Computed values

Compound	Space group	Case	Method	Result
orthorhombic OsSi₂	Cmce	H in an interstitial position (Hᵢ)	the study of a defect (r2SCAN, against HSE06's band edges)	defect formation energy E_f (E_F at midgap, most favorable chemical potentials) 1.25 eV
cubic TaAu₃Te₄	P4̄3m	H in an interstitial position (Hᵢ)	the study of a defect (r2SCAN+rVV10, against HSE06's band edges)	defect formation energy E_f (E_F at midgap, most favorable chemical potentials) 1.10 eV
π-ErBO₃	-	H in an interstitial position (Hᵢ)	the study of a defect (r2SCAN, against HSE06's band edges)	defect formation energy E_f (E_F at midgap, most favorable chemical potentials) 1.93 eV
tetragonal HgCu₂SiSe₄	I4̄2m	H in an interstitial position (Hᵢ)	the study of a defect (r2SCAN, against HSE06's band edges)	defect formation energy E_f (E_F at midgap, most favorable chemical potentials) 1.48 eV
tetragonal CdMgSiS₄	I4̄	substitutional Li on the Mg site (LiMg)	the study of a defect (r2SCAN+rVV10, against HSE06's band edges, with one trapped carrier's self-interaction removed)	defect formation energy E_f (E_F at midgap, most favorable chemical potentials) -0.14 eV
tetragonal KBa₅B₃O₉Te	I4/mcm	H in an interstitial position (Hᵢ)	the study of a defect (r2SCAN, against HSE06's band edges)	defect formation energy E_f (E_F at midgap, most favorable chemical potentials) 0.65 eV
ilmenite SnTiO₃	-	H in an interstitial position (Hᵢ)	the study of a defect (r2SCAN+rVV10, against HSE06's band edges)	defect formation energy E_f (E_F at midgap, most favorable chemical potentials) 1.25 eV
orthorhombic Al₂CdSeS₃	Pnma	substitutional P on the S site (PS)	the study of a defect (r2SCAN, against HSE06's band edges, with one trapped carrier's self-interaction removed)	defect formation energy E_f (E_F at midgap, most favorable chemical potentials) 0.24 eV
thortveitite (Sc₂Si₂O₇)	C2/m	F in an interstitial position (Fᵢ)	the study of a defect (r2SCAN, against HSE06's band edges, with one trapped carrier's self-interaction removed)	defect formation energy E_f (E_F at midgap, most favorable chemical potentials) 0.94 eV; E_f(F_i) at E_F = E_VBM + E_g/2 with μ_F at its elemental value -2.00 eV
Ac2MgGeO6	Cmc21	interstitial Ru	the study of a defect (r2SCAN, against HSE06's band edges)	defect formation energy E_f (E_F at midgap, most favorable chemical potentials) 3.13 eV; E_f(Ru_i) at E_F = E_VBM + E_g/2 with μ_Ru at its elemental value 3.13 eV
monoclinic Al₂Zn₂Se₅	Cc	substitutional As on the Se site (AsSe)	the study of a defect (r2SCAN, against HSE06's band edges)	defect formation energy E_f (E_F at midgap, most favorable chemical potentials) 0.94 eV
α-quartz SiO₂	-	Cu in an interstitial position (Cuᵢ)	the study of a defect (r2SCAN, against HSE06's band edges)	defect formation energy E_f (E_F at midgap, most favorable chemical potentials) 2.28 eV; E_f(Cu_i) at E_F = E_VBM + E_g/2 with μ_Cu at its elemental value 2.28 eV
Cu2BeGeS4	Pmn21	P on S's site	the study of a defect (r2SCAN, against HSE06's band edges)	defect formation energy E_f (E_F at midgap, most favorable chemical potentials) 0.90 eV
cubic Na₃TeF	Pm3̄m	H in an interstitial position (Hᵢ)	the study of a defect (r2SCAN+rVV10, against HSE06's band edges)	defect formation energy E_f (E_F at midgap, most favorable chemical potentials) 2.34 eV
TlDyS2	R-3m	P on S's site	the study of a defect (r2SCAN, against HSE06's band edges)	defect formation energy E_f (E_F at midgap, most favorable chemical potentials) 0.45 eV
tetragonal TiAlSbO₆	P4₂nm	F in an interstitial position (Fᵢ)	the study of a defect (r2SCAN, against HSE06's band edges)	defect formation energy E_f (E_F at midgap, most favorable chemical potentials) 3.96 eV; E_f(F_i) at E_F = E_VBM + E_g/2 with μ_F at its elemental value 1.20 eV